Simulation summary

BaIrAlO₆ [P3̄1m, no. 162] was studied in vdW-DF (remark: doubtful: it includes the strain energy of another functional's geometry), where its energy relative to the P312 ordering equals 180.5 meV/atom. Within HSE06, PtZrSnSe₆ [P3̄1c, no. 163] (remark: doubtful: it includes the strain energy of another functional's geometry) is found to have an energy relative to the P312 ordering of 1.407 meV/atom. Within r²SCAN0, TlMgSbBr₆ [P3̄1c, no. 163] (remark: doubtful: it includes the strain energy of another functional's geometry) is found to have an energy relative to the P312 ordering of 0.310 meV/atom. Within rSCAN, SrCuTeO₆ [P3̄1m, no. 162] (remark: doubtful: it includes the strain energy of another functional's geometry) is found to have an energy relative to the P312 ordering of 274.1 meV/atom.